compound	space group	functional	net spin moment [Bohr magnetons per atom]
O4 Ti1 V1	#44	r2SCAN+rVV10	0.17
LuB2C2	P4/mbm	DFT-r2SCAN	0.00
B2 Ir3 Li2	#55	DFT-PBE	0.00
Mg1 P2 Sn1	#92	DFT-r2SCAN	0.00